First-principles data

With PBEsol, we obtain for CoGa3 (P42/mnm) (-0.5% uniaxial strain along [001]) a strain energy per atom of 0.218 meV/atom and a uniaxial tensile stress (negative in compression) of -0.608 GPa. Calculations on Ti₂Si₄C₅ (#166) with PET-OMAD-S (machine-learned potential) (remark: doubtful: it includes the strain energy of another functional's geometry) yield a formation energy of -0.28 eV per atom. Calculations on a nanosheet of Zr₂SnTeS₂Se₃ with r2SCAN yield an electron affinity (EA) of 5.50 eV. Calculations on SnSi2C3 (Imm2) with PBEsol (remark: without LO-TO splitting) yield a highest optical phonon frequency at Γ of 825 cm-1.